Simulation summary

| Crystal | Case | Theory | Remark | Total electron ionization cross section at 70 eV [Å²] | Total electron ionization cross section at 100 eV [Å²] | Total electron ionization cross section at 200 eV [Å²] | Total electron ionization cross section at 500 eV [Å²] | Total electron ionization cross section at 1000 eV [Å²] |
|---|---|---|---|---|---|---|---|---|
| gaseous cyclohexanone | - | binary-encounter-Bethe (BEB) theory on Hartree-Fock orbitals with an ωB97M-V threshold | not checked against measurements | 14.9 | 14.8 | 12.1 | 7.20 | 4.39 |
| gaseous CoS | name: cobalt monosulfide | binary-encounter-Bethe (BEB) theory on Hartree-Fock orbitals with an ωB97M-V threshold | not checked against measurements; Hartree-Fock's electronic state may differ from DFT's | 6.74 | 6.42 | 5.12 | 3.14 | 1.96 |
| gaseous GeMe3(OAc) | name: (acetato)trimethylgermane | binary-encounter-Bethe (BEB) theory on Hartree-Fock orbitals with an ωB97M-V threshold | not checked against measurements | 18.9 | 18.6 | 15.0 | 8.88 | 5.40 |
| gaseous PH(SiH3) | name: hydrido(silyl)phosphorus | binary-encounter-Bethe (BEB) theory on Hartree-Fock orbitals with an ωB97M-V threshold | not checked against measurements | 8.68 | 7.97 | 5.81 | 3.19 | 1.88 |